Computed values

| Compound | Space group | Theory | Result |
|---|---|---|---|
| Zr2InN | R3m | LAK | average DOS within approximately ±0.2 eV of the Fermi level 0.416 states/eV per atom; average electron speed at the Fermi level 4.399 10⁵ m/s |
| ZrMoS2Te2 | P3m1 | r²SCAN+rVV10 | average DOS within approximately ±0.2 eV of the Fermi level 0.288 states/eV per atom |
| Sc2NbAlC | P4/mmm | r2SCAN | average DOS within approximately ±0.2 eV of the Fermi level 0.538 states/eV per atom; ħω_p (directional average) 3.916 eV; in-plane Drude plasma frequency 3.640 eV; c-axis Drude plasma frequency 4.416 eV; mean ρ0 × λ over crystal directions 14.53 10⁻¹⁶ Ω m²; product of resistivity and electron mean free path in the ab plane 15.81 10⁻¹⁶ Ω m² |
| dizirconium carbide | P-31m | r²SCAN+SOC | average DOS within approximately ±0.2 eV of the Fermi level 0.950 states/eV per atom |